a free-standing (011) film of 12 cation layers cut from polar orthorhombic (Pca21) ZrO2, polar axis c, with 1 × (F⁻ added on the positive face and O replaced by F on the negative face) per 38 Å² cell; r2SCAN+rVV10 (remark: not checked against measurements); percentage change from bulk in the separation of cation layers 1 and 2 (labelled from the positively polarised face) -21.9 %; percentage change from bulk in the separation of cation layers 2 and 3 (labelled from the positively polarised face) 10.7 %; percentage change from bulk in the separation of cation layers 3 and 4 (labelled from the positively polarised face) -2.9 %; percentage change from bulk in the separation of cation layers 4 and 5 (labelled from the positively polarised face) 1.7 %; percentage change from bulk in the separation of cation layers 5 and 6 (labelled from the positively polarised face) -1.0 %; percentage change from bulk in the separation of cation layers 6 and 7 (labelled from the positively polarised face) 0.4 %
EtCp adsorbed on Ni-terminated δ-Ni2Si(100) (axes b < a < c); rev-vdW-DF2; sum of net atomic Bader charges over the adsorbate -0.23 e; adsorbate-induced work function change, one adsorbate per 1.05 nm² -0.67 eV; highest harmonic vibrational frequency of the adsorbate 3103 cm-1
one Nb atom on free-standing monolayer 1T-ZrS2 with one S vacancy in the upper face, where it lands from above, in a periodic sheet of 47 atoms; HSE06+rVV10 on r2SCAN+rVV10 geometries; E_HOMO − E_vac (atom side) -5.48 eV; E_LUMO vs. vacuum level on the side with the atom -4.61 eV
conversion of adsorbed Ta(CH₃)₃Cl₂ and adsorbed AlH₂ into adsorbed Ta(CH₃)₃Cl and adsorbed AlH₂Cl on Al-terminated Al₃Ta(110); rev-vdW-DF2 (remark: this method missed its lab check; an adsorbed state has a lower form, perhaps behind a barrier; the path may rise further; only an estimate, as no saddle converged); activation energy relative to the separately adsorbed reactants 0.10 eV
cubic BAs (F-43m), interstitial Ta, charge +1, no free-carrier scattering; r2SCAN + T-matrix and Boltzmann transport (remark: this method missed its lab check on dopants that give free carriers); concentration of defects at which the phonon thermal conductivity at 300 K falls by 10% 1.9e+17 per cm³; concentration of defects at which the phonon thermal conductivity at 300 K falls by 50% 1.9e+18 per cm³
isolated Ru adatom at the B-type step of Ru(0001), triangular microfacet, with every third step-edge site occupied by Ag; PBEsol (remark: the adatom is metastable, as it's lower once it enters or rearranges the surface; functionals disagree on its spin; the added element's arrangement is assumed); adatom energy at the step bottom relative to the terrace -0.670 eV
AlCl2F adsorbed on Al/Ir-terminated IrAl(110); detailed balance with unit sticking on optB88-vdW//rev-vdW-DF2 (remark: the same calculation in rev-vdW-DF2 missed its lab check on binding energies); base-10 logarithm of the desorption rate constant in s⁻¹ at 200 °C -5.7; base-10 logarithm of the desorption rate constant in s⁻¹ at 300 °C -1.8; base-10 logarithm of the desorption rate constant in s⁻¹ at 400 °C 1.0
SiO₂/strained-Si₀.₇₅Ge₀.₂₅(001) (in-plane lattice constant of Si), O atom (bonded to 2 Si at 1.60 to 1.61 Å with an angle of 146°; 3.8 Å from the defect's centre; 5.6 Å into the amorphous SiO2 from the interface) at interstitial H (charge -1; 4.3 Å into the amorphous SiO2 from the interface) in a stack; HSE06 ΔSCF (remark: atoms' shifts narrowly missed their lab check; one small model of the interface; the alloy is an ordered stand-in); O 1s core-level shift relative to the same atom in the defect-free structure -0.61 eV
the gas-phase reaction CH2CCHC(CH2)OH → CH2C(OH)CHCCH + H; RPBE//PBE0-D3(BJ) (remark: not checked against measurements); ΔrH(298 K) 328.5 kJ/mol
silanol-terminated SiO₂ (α-cristobalite, (101) face) with 4.9 single ≡Si–OH sites per nm², C atom (in a molecule with no bond to the surface; bonded to 3 H and C; one of 4 alike) of intact adsorbed Si(OEt)4, coverage 0.61 per nm²; PBEsol ΔSCF on r2SCAN+rVV10 geometries (remark: its lab check passed, but had no case like this); C 1s XPS binding energy referred to the vacuum level of the surface before adsorption and calibrated to a single measured peak 290.61 eV
bare p(2×2) buckled-dimer (100) surface of silicon modified by adding 10.2 chlorine atoms per square nanometer, recoil ejection of SiCl3 from the surface, kick along the outward normal to the group SiCl3 as a whole, which has 1 Si-Si bond to the surface and whose Si lies 1.03 Å below the highest atom, 1.18 nm² cell at 0 K; PBEsol on r2SCAN geometries (remark: the same calculation in r2SCAN missed its lab check on differences between elements' cohesive energies); energy required to fully detach neutral SiCl₃ without re-optimisation of either fragment 2.67 eV
HfO₂(1̄11) (monoclinic, fluorinated, 18.3 F/nm²), one impact of a neutral 15 eV Ar atom, incident along the normal, on a line that passes 1.14 Å from F 1.0 Å above the top and 1.30 Å from Hf 0.5 Å below the top, slab at 0 K, at the moment of the greatest force on the projectile; r2SCAN molecular dynamics (remark: the total energy wasn't well conserved; one trajectory, not a mean); projectile's kinetic energy 9.61 eV
gaseous S3, name: trisulfur; PBE0-D3(BJ)//ωB97X-D3(BJ) (remark: not checked against measurements); adiabatic ionization energy (AIE) including structural rearrangement of the cation 9.07 eV; vertical first electron affinity 2.36 eV; vertical detachment energy of the anion 2.62 eV
insertion AlH(CH₃)₂(g) + SiH₂(g) → Al(SiH₃)(CH₃)₂(g); ωB97X-D3(BJ); Al–H distance in the product (broken bond) 3.29 Å; Al–H Mayer bond order in the product (broken bond) 0.00; length of the new aluminum–silicon bond in the reaction product 2.45 Å; Mayer bond order (MBO) of the newly formed Al–Si bond in the product 0.90; length of the new silicon–hydrogen bond in the reaction product 1.49 Å; Mayer bond order (MBO) of the newly formed Si–H bond in the product 0.94
gas-phase ion-pair formation e⁻ + GeH3(tBu) → GeH3⁻ + tBu⁺ + e⁻; r2SCAN-D4//ωB97X-D3(BJ) (remark: not checked against measurements); 0 K thermochemical limit for the reaction 7.83 eV
oxygen vacancy (V_O) close to the interface between amorphous HfO₂ and amorphous InGaZn₄O₇, 0.8 Å into the amorphous HfO2 from interface 2, total charge 0, reaction: the O vacancy + H2 → 2 H on its cations; r2SCAN+rVV10 (remark: one path at one site in one model; not checked against measurements); back-reaction barrier, Eb,rev 0.87 eV
diamond-cubic germanium, F–vacancy complex (Fᵢ–v_Ge), at the measured lattice, charge -2, spin 1/2, about C1 symmetry, nucleus: Ge with 4 Ge at 2.46 to 2.54 Å, 5.61 Å from the atom with the most spin; PBEsol on HSE06 geometries (remark: probably depends on the cell's size; sensitive to the k-mesh); integrated spin magnetization in the atom's Voronoi volume 0.052 electrons
free-standing monolayer antimonene (buckled honeycomb); G0W0 from r2SCAN; calculated band gap 2.48 eV
reaction of [Ga(H₂O)₆]³⁺ with CH₃S⁻ in water to give [Ga(CH₃S)(H₂O)₅]²⁺ and H₂O, ligand, in any protonation state: methanethiolate; ωB97M-V/C-PCM//B3LYP-D4 with no outer waters (remark: the same calculation in ωB97M-V/SMD missed its lab check); decadic logarithm of the complexation constant at 25 °C 24.7
wurtzite AlN with Mg on 16.7% of the cation sites and Ta on 8.33% of the cation sites, (0001) film at +2% biaxial strain, one quasi-random Al36Mg8Ta4N48 cell; r2SCAN+rVV10 (remark: not checked against measurements); longitudinal bulk acoustic wave velocity along the c axis, open circuit 8.48 km/s
hafnium interstitial near the interface between monoclinic HfO₂(001) and amorphous SiO₂, 1.1 Å into the amorphous SiO2 from interface 2, bonded to 5 O at charge +4, bonded to 6 O at charge -2; HSE06 (remark: one site in one model; shallow levels aren't counted; includes a wider rearrangement of the stack; the defect moves or rebonds away from this site); thermodynamically stable charge state at EF = E_VBM of monoclinic HfO₂ 4 e; q_stable (EF at CBM of m-HfO₂) -2 e
amorphous Al₂O₃ film with TiN(001) top and bottom electrodes and 5.2 × 10¹⁴ cm⁻² of extra oxygen, O atom (bonded to 2 Al at 1.80 to 1.82 Å and 1 Ti at 1.91 Å; 2.5 Å from the defect's centre; 1.8 Å into the amorphous Al2O3 from the electrode's outer plane) at an O vacancy (1.9 Å into the amorphous Al2O3 from the electrode's outer plane) in a stack; r2SCAN ΔSCF (remark: atoms' shifts narrowly missed their lab check; one small model of the interface; the stack has a lower, rebuilt form); O 1s core-level shift relative to the same atom in the defect-free structure 0.53 eV
a-In-Zn-O (cation ratio In:Zn = 1:2), O atom (bonded to 2 In and 2 Zn; 2.62 Å from the defect) at interstitial H (charge -1; as a hydroxyl; nearest metals Zn at 2.5 Å, Zn at 2.5 Å, Zn at 2.6 Å, Zn at 2.6 Å and In at 2.7 Å); r2SCAN (remark: such values missed their lab check; a learned potential made the glass; it may ionize in a larger cell; metals trap two of the electrons, and in HSE06 such forms are almost never as stable as charge +1; the sign means little, as η is near 1); ¹⁷O QCC (C_Q) 1.49 MHz; electric-field-gradient (EFG) asymmetry η 0.91
amorphous In-Ga-Zn oxide (In:Ga:Zn = 1:1:2), In atom (neighbours O at 2.05, 2.07, 2.17, 2.27 and 2.42 Å; nearest metal Zn at 3.10 Å; 3.54 Å from the defect) at an O vacancy (charge +2; the missing O was bonded to 1 In, 1 Ga and 2 Zn; nearest metals Zn at 1.8 Å, In at 2.3 Å, Zn at 2.5 Å, Zn at 3.0 Å and Ga at 3.1 Å); LAK on r2SCAN geometries (remark: such values missed their lab check, which had only other elements; a learned potential made the glass; includes a lasting rearrangement of the glass; the sign means little, as η is near 1); QCC C_Q for In-115 -377 MHz; electric-field-gradient (EFG) asymmetry η 0.92